Calculated properties

Formula	Space group	Case	Functional	Remark	Result
orthorhombic Al3AsP2	Immm, orthorhombic	-	GFN1-xTB (tight binding)	-	G_VRH 39.84 GPa; Hill-averaged Young's modulus 103.8 GPa; Voigt-Reuss-Hill Poisson ratio ν_VRH 0.303; longitudinal acoustic velocity (polycrystalline average) 6.293 km s⁻¹; transverse sound velocity v_t of the polycrystalline aggregate 3.344 km s⁻¹; Θ_D (elastic) 433.4 K
triclinic As8GeMg4Sn3	P1, triclinic	uniaxially strained by -1% along [001]	r2SCAN	-	hole effective mass m_h* harmonically averaged over directions 0.258 m0; strain energy E_s 0.594 meV per atom; uniaxial stress σ (positive in tension) -0.681 GPa
TlLi2BiCl6	R-3	-	SevenNet-0 (machine-learned potential)	-	B_0 16 GPa
Gd2Pd6In	P-3m1	-	r2SCAN	-	electron spin polarization in an energy window around E_F 6.54 %; largest single-site spin moment (m_max) 7.092 μ_B
hexagonal GeNi3RuSi	P-6m2, hexagonal	-	PET-OMat-S (machine-learned potential)	-	cell volume per atom 12.2 A^3/atom
TaAg2	Immm	-	LAK	doubtful	electronic DOS in a window of about ±0.2 eV centered on the Fermi energy 0.252 states/eV per atom
monoclinic Bi2Sb2Sc2Te9	Cm, monoclinic	pressure: 1 GPa	rev-vdW-DF2	-	calculated VBM–CBM gap 0.44 eV
tetragonal Ag2Al5Ti	I4/mmm, tetragonal	-	vdW-DF-cx	-	electronic DOS in a window of about ±0.2 eV centered on the Fermi energy 0.259 states/eV per atom
monoclinic CGe6PbSi6	Cm, monoclinic	biaxially strained by +1% in the (001) plane, cell otherwise fixed	PET-OMAD-S (machine-learned potential)	-	strain energy E_s 2.228 meV per atom; direction-averaged in-plane stress σ_ip (positive for tension) 1.719 GPa
tetragonal AuBaSn3	I4mm, tetragonal	biaxially strained by -3% in the (001) plane, cell otherwise fixed	HSE06	-	calculated VBM–CBM gap 0.00 eV
monoclinic CH7N3O3	P21/c, monoclinic	-	RS-DDH	-	calculated lowest direct bandgap 7.811 eV
hexagonal AuBiCa	P63/mmc, hexagonal	pressure: 2 GPa	r2SCAN	-	calculated VBM–CBM gap 0.00 eV